{"compound": "C2H7N3S2", "space_group": "P-1", "method": "r2SCAN+rVV10", "conduction-band effective mass [m0]": 1.59}
{"compound": "CaCN2", "space_group": "P63/mmc, no. 194", "method": "r2SCAN", "conduction-band effective mass [m0]": 0.60}
{"compound": "C9H5N", "space_group": "P-1, no. 2", "system": "at a pressure of 1 GPa", "method": "r2SCAN+D4", "remark": "doubtful", "conduction-band effective mass [m0]": 2.40}
{"compound": "SrHfTeO6", "space_group": "P312", "method": "HSE06", "conduction-band effective mass [m0]": 0.52}
{"compound": "ZnBiAlSeTe3", "space_group": "P1, no. 1", "method": "PBEsol", "conduction-band effective mass [m0]": 0.28}
{"compound": "GeHF3", "space_group": "P63, no. 173", "system": "at a pressure of 8 GPa", "method": "TASK", "remark": "doubtful", "conduction-band effective mass [m0]": 2.80}
{"compound": "Cs2CuBrCl6", "space_group": "I4/mmm, no. 139", "method": "HLE17", "conduction-band effective mass [m0]": 0.64}
{"compound": "Bi2Se2S", "space_group": "R3m, no. 160", "method": "HSE06", "conduction-band effective mass [m0]": 0.17}
{"compound": "Mg2C3", "space_group": "Pnnm", "system": "+1% biaxial strain in the (001) plane", "method": "rSCAN", "conduction-band effective mass [m0]": 0.46}
{"compound": "thiourea (CH4N2S)", "space_group": "Pnma, no. 62", "system": "at a pressure of 2 GPa", "method": "r2SCAN+D4", "conduction-band effective mass [m0]": 1.34}
{"compound": "WS2", "space_group": "P-6m2, no. 187", "system": "biaxially strained by +1.5% in the (0001) plane", "method": "GFN1-xTB (tight binding)", "remark": "doubtful: it relaxed to a cell whose proportions differ from the given one's by over 8%", "conduction-band effective mass [m0]": 0.56}
{"compound": "BaLi4As2", "space_group": "R-3m, no. 166", "system": "at the lattice parameters of BaLi4Sb2", "method": "LDA", "remark": "doubtful", "conduction-band effective mass [m0]": 0.39}
{"compound": "Mg5TeSe4", "space_group": "Immm", "system": "+1% biaxial strain in the (100) plane", "method": "vdW-DF", "remark": "doubtful", "conduction-band effective mass [m0]": 0.29}
{"compound": "Zn2CdPb4STe6", "space_group": "Cm, no. 8", "method": "r2SCAN", "conduction-band effective mass [m0]": 0.37}
{"compound": "AlScGe2O7", "space_group": "C2", "method": "r2SCAN", "conduction-band effective mass [m0]": 0.44}
{"compound": "Ba2SrIn3Si3H3", "space_group": "R3, no. 146", "method": "PBEsol", "conduction-band effective mass [m0]": 0.30}
{"compound": "WSe2", "space_group": "P-6m2, no. 187", "method": "LDA", "conduction-band effective mass [m0]": 0.50}
{"compound": "N", "space_group": "P63/mmc", "method": "r2SCAN+D3(BJ)", "conduction-band effective mass [m0]": 1.62}
{"compound": "CO2", "space_group": "Pa-3, no. 205", "system": "at a pressure of 4 GPa", "method": "PBEsol", "conduction-band effective mass [m0]": 0.79}
{"compound": "CH3F2NOS", "space_group": "P-1, no. 2", "system": "at a pressure of 0.5 GPa", "method": "HSE06+D3(BJ)", "conduction-band effective mass [m0]": 1.02}
{"compound": "Hf2N2O", "space_group": "C2/m", "system": "-1% biaxial strain in the (001) plane", "method": "PBEsol", "conduction-band effective mass [m0]": 1.35}
{"compound": "AuInS2", "space_group": "P42/m, no. 84", "system": "biaxially strained by +1% in the (001) plane", "method": "LAK", "conduction-band effective mass [m0]": 1.22}
{"compound": "C10H6Cl2N2S2", "space_group": "P-1, no. 2", "system": "at a pressure of 2 GPa", "method": "HSE06+D3", "conduction-band effective mass [m0]": 0.85}
{"compound": "CsLuCl2Br2", "space_group": "R3m", "system": "at 1 GPa", "method": "AM05", "remark": "doubtful", "conduction-band effective mass [m0]": 1.55}
{"compound": "K2TeBr6", "space_group": "I4/m, no. 87", "method": "PBEsol", "conduction-band effective mass [m0]": 0.58}
{"compound": "RbAlP", "space_group": "C2/m", "system": "-1.6% uniaxial strain along [010]", "method": "HSE06", "conduction-band effective mass [m0]": 0.46}
{"compound": "NaLiZnTe2", "space_group": "P3m1", "system": "+1.5% biaxial strain in the (0001) plane", "method": "GLLB-SC", "conduction-band effective mass [m0]": 0.14}
{"compound": "Y3NbO7", "space_group": "Cmcm", "system": "+2.4% biaxial strain in the (001) plane", "method": "r2SCAN", "remark": "doubtful", "conduction-band effective mass [m0]": 1.45}
{"compound": "Hf2ZrTiO8", "space_group": "C2/m", "method": "HSE06", "conduction-band effective mass [m0]": 1.05}
{"compound": "CdF2", "space_group": "Pnma", "method": "PBEsol", "conduction-band effective mass [m0]": 0.33, "expt.": "CdF2 (Fm-3m): electron mass 0.4 m_e"}
{"compound": "C3BrN", "space_group": "P21/m, no. 11", "method": "rev-vdW-DF2", "conduction-band effective mass [m0]": 0.99}
{"compound": "C11H12FIN4O3", "space_group": "P1, no. 1", "method": "r2SCAN+rVV10", "conduction-band effective mass [m0]": 1.91}